Computed values

Calculations on a substitutional silicon impurity at the hafnium site complexed with a substitutional titanium impurity at the hafnium site in monoclinic HfO2 (space group #14) (charge +1, spin 1/2, about C1 symmetry, nucleus: Ti with 6 O at 1.81 to 2.28 Å, part of the defect, 3.16 Å from the atom with the most spin) with HSE06 hybrid DFT (remark: a lower, rearranged state exists) yield a net spin on the atom (in its Voronoi cell) of 0.000 electrons and a net d spin on the atom (in its PAW sphere) of -0.001 electrons.

Calculations on the oxidation of the Si–C bond in Si(OSiH3)(OH)2-CH3 (a cluster model of a low-k organosilicate dielectric) by aqueous H2O2 (extra explicit H2O: 3, etchant: 1 mol/L, reaction type: multistep oxidation) with ωB97M-V/SMD//B3LYP-D4 (remark: this method missed its lab check) yield an electronic energy of the reactant complex relative to the separated reactants of -45.1 kJ/mol, an electronic energy of the first transition state relative to the separated reactants (Si-O forms and 2 H transfers) of 42.3 kJ/mol, an electronic energy of the intermediate relative to the separated reactants (adduct) of 29.9 kJ/mol and an electronic energy of the product complex relative to the separated reactants of -379.3 kJ/mol.

With RPBE//rev-vdW-DF2, we obtain for CH3OH* → CH3O* + H* on Ru(10-15) precovered with 1.2 dmbd nm⁻² (1.69 nm² cell, dmbd: 2,3-dimethylbutadiene) (remark: the clean surface's cell may differ in width) an energy of the transition state less that on the clean surface, both relative to the gas of 0.15 eV.

Calculations on the band of the Si-Si stretch of SiH2 bonded to Cl and Si (mixed with the motion of the slab's own bonds; one mode per cell) at the reacting site after the step SiH2Cl2(g) → SiH2Cl* + Cl* (at two neighbouring top atoms (bare Si and bare Si)) on Si(111) with adsorbed H covering the rest of the surface (computational cell 1.2 nm² in area) with r2SCAN+rVV10 (remark: the product may have lower forms; less sure, as it couples to atoms that were held) yield a share of the named motion in the band of 65 %.

Calculations on a heterobilayer of PtSSe over PtSe2, stacked AbC BaC, with atomic planes Se, Pt, S from the bottom up in the upper layer (atomic planes listed from the bottom, A/B/C for anions, layers strained to share one in-plane unit cell) with DFT-LDA (remark: not checked against measurements) yield a valence band maximum relative to the vacuum above of -5.951 eV and a conduction band minimum relative to the vacuum above of -5.368 eV.

Calculations on aqueous [Cd(C3H4N2)2(H2O)4]²⁺ (octahedral, singlet, ligand bound by 2 ring N, protonated at ring N ×2; ligand, in any protonation state: pyrazole) with B3LYP-D4/C-PCM with no outer waters yield a O-H bond length of the most positive H of 0.971 Å, a zero-point energy of 633.1 kJ/mol and a coordination number of Cd of 6.

Calculations on a Zn atom (bonded to 5 O; to 4 O without the defect; 3.79 Å from the defect) at an O vacancy holding one H (charge -1; as H on metal; the missing O was bonded to 2 In and 2 Zn; nearest metals In at 1.7 Å, In at 2.0 Å, Zn at 2.3 Å, Zn at 2.9 Å and Ga at 3.6 Å) in amorphous oxide with a metal composition of In:Ga:Zn = 5:1:3 with HSE06 on r2SCAN geometries (remark: such values missed their lab check; a learned potential made the glass; it may ionize in a larger cell; metals trap two of the electrons, and in HSE06 such forms are almost never as stable as charge +1) yield a quadrupole coupling C_Q of ⁶⁷Zn of -17.4 MHz.

Calculations on a substitutional phosphorus impurity at the carbon site complexed with a carbon monovacancy in 4H-SiC (space group #186) (4H polytype, charge +1, Cs symmetry, atom: the defect's P, with 4 Si as neighbours) with RPBE at r2SCAN's lattice yield a single-atom (Einstein) wavenumber (stiffest axis, with all other atoms held) of 457 cm-1.